Task: estimate the r²SCAN-D4/SMD//B3LYP-D4 result for the wet-chemical step in which aqueous OH⁻ breaks the Si-Cl bond on post-halogen-etch silicon (modeled as the cluster Si(SiH3)3-Cl) (6 further explicit waters, etchant at 1 mol/L, direct path with no adduct) (remark: this method missed its lab check).
Answer: reactant-complex free energy at 25 °C, referenced to the free reactants 27.5 kJ/mol and ΔGPC relative to isolated reactants (T = 25 °C) -76.9 kJ/mol

Q: What does r²SCAN give for a Zn atom (bonded to 3 O; 3.65 Å from the defect) at an O vacancy (charge +2; the missing O was bonded to 2 Ga and 1 Zn; nearest metals Zn at 1.8 Å, Ga at 2.1 Å, Ga at 2.6 Å, Zn at 3.0 Å and Ga at 3.3 Å) in amorphous oxide of Ga and Zn in the atomic ratio 2:1 (remark: such values missed their lab check; a learned potential made the glass)?
A: The nuclear quadrupole coupling constant C_Q of ⁶⁷Zn is 48.4 MHz and the EFG tensor asymmetry is 0.22.

Q: What does LAK on r²SCAN geometries give for an In atom (bonded to 6 O; 3.18 Å from the defect) at interstitial H (charge -1; as a hydroxyl; nearest metals In at 2.7 Å, In at 2.8 Å, In at 2.9 Å, In at 3.2 Å and In at 3.7 Å) in In2O3 with an amorphous structure (remark: such values missed their lab check, which had only other elements; a learned potential made the glass; metals trap two of the electrons, and in HSE06 such forms are almost never as stable as charge +1)?
A: The indium-115 quadrupolar coupling C_Q is 171 MHz.

Task: estimate the r²SCAN+rVV10 result for a surface Ge atom (bonded to 3 Ge, and to C of the adsorbate; 0.4 Å below the adsorbate-free surface's top heavy atom) beside intact adsorbed dicobalt hexacarbonyl tert-butylacetylene on clean Ge(100)-p(2×2) with buckled dimers (coverage 0.78 per nm²) (remark: partly dissociated, with a bond stretched by over 18%).
Answer: shortest Ge–Ge bond length 2.47 Å, upper end of the Ge–Ge bond-length range 2.48 Å and substrate–adsorbate bond distance d(Ge–C) 2.06 Å

Task: estimate the HSE06 ΔSCF on r²SCAN+rVV10 geometries result for a surface Hf atom (bonded to 6 O, and to S of the adsorbate; 1.1 Å below the adsorbate-free surface's top heavy atom) beside intact adsorbed BuSH on bare (-111) surface of monoclinic HfO2 (coverage 0.76 per nm²) (remark: its lab check passed, but had no case like this; less sure for a transition metal in a compound).
Answer: Hf 4f7/2 CLS relative to the substrate component 0.18 eV

Task: estimate the r²SCAN result for a substitutional magnesium impurity at the aluminum site paired with a hydrogen interstitial defect (Mg_Al–H_i) in corundum (Al2O3) (net spin 0 μB at charge 0 and 1 μB at charge -1, in a metastable form at charge 0) (remark: one charge is never the lowest (negative U); this method missed its lab check).
Answer: (1−/0) thermodynamic transition level above the valence band edge 5.39 eV and (1−/0) thermodynamic transition level below the conduction band edge 1.76 eV

Task: estimate the PBEsol ΔSCF on r²SCAN+rVV10 geometries result for a C atom (in C4F6; bonded to 2 F and C) of reacted hexafluorobutadiene (inserted into a surface Ge-Si bond) on Si0.5Ge0.5(100) with all dimers as OH–Si–Ge–H, alternating in orientation along the row (coverage 0.82 per nm²) (remark: not checked against measurements; one random arrangement of the alloy; other products may be lower; less sure, as electrons probably drifted into a level that the hole pulls down).
Answer: C 1s binding energy shift relative to C bonded to 2 F and C in gas-phase C4F6 -2.16 eV

Task: estimate the DD-PBE0 on HSE06 geometries result for a substitutional nitrogen impurity at the oxygen site paired with a hydrogen interstitial defect (N_O–H_i) in MgO (charge +1, spin 1/2, about Cs symmetry, nucleus: O with 6 Mg at 2.05 to 2.12 Å, 2.99 Å from the atom with the most spin, mean of 2 alike).
Answer: isotropic hyperfine parameter a for ¹⁷O -0.36 MHz, axial component of the ¹⁷O hyperfine tensor, (A∥ − A_iso)/2 -1.78 MHz, CQ(¹⁷O) -0.26 MHz and integrated spin magnetization in the atom's Voronoi volume 0.008 electrons